Simulation summary

crystal	symmetry	case	method	remark	result
CrO3	Ama2	uniaxial strain ∥ [100]: +2%	r2SCAN meta-GGA	doubtful	hole effective mass mh* harmonically averaged over directions 2.147 m_e
HfW3C2	P63/mmc	-	GGA-PBE	doubtful: it includes the strain energy of another functional's geometry	E_f 0.12 eV atom⁻¹
rutile SnO2	P42/mnm	-1% uniaxial strain along [001]	DFT-LDA	-	softest optical mode frequency at q = 0 (negative if unstable) 37.56 1/cm
Ag2In	R-3m	-	RPBE	doubtful: it includes the strain energy of another functional's geometry	E_f 0.10 eV atom⁻¹
Al4HfZrC5	R3m	pressure: 6 GPa	BLYP	-	density of states N(E) averaged over approximately EF ± 0.4 eV 0.150 states/eV per atom
CdZnTe2	P3m1	-	PET-OMAD-S (machine-learned potential)	-	softest optical mode frequency at q = 0 (negative if unstable) 33.35 1/cm
Ba2RuTaO6	P4/mmm	-	SCAN	-	density of states N(E) averaged over approximately EF ± 0.2 eV 0.452 states/eV per atom; maximum atom-resolved spin moment 0.000 μ_B
Ti2SSe3	-	sheet, +1.5% uniaxial strain in its plane, at right angles to a shortest lattice vector, other dimensions held	DFT-LDA	-	strain energy 1.132 meV atom⁻¹; uniaxial stress (tension positive) 1.053 N/m
PbZn3S4	P3m1	-	B3LYP	-	calculated band-gap energy 1.88 eV
BaHfS3	P63/mmc	-	GGA-PBE	-	calculated band-gap energy 0.19 eV
Sn2S3Se	P3m1	pressure: 0.5 GPa	PBE+D3(BJ)	doubtful	low-frequency dielectric constant 16.9
defect chalcopyrite HgGa2Se4	-	-	PBE+D3(BJ)	-	volume 25.7 A^3/atom